crystal	space group	functional	small-sphere absorption in water over the 400–700 nm range [μm²/μm³]	small-sphere absorption in water over the 700–1350 nm range [μm²/μm³]
tetragonal TiPdPt₂	P4/mmm, no. 123	r²SCAN	6.5	2.0
hexagonal Hf₅PdSb₃	P6₃/mcm, no. 193	r²SCAN	15	5.0
rhombohedral ZnSbF₆	R3̄, no. 148	r²SCAN	0.29	8.2
tetragonal PtAg₅Au₄	P4/mmm, no. 123	r²SCAN	31	2.1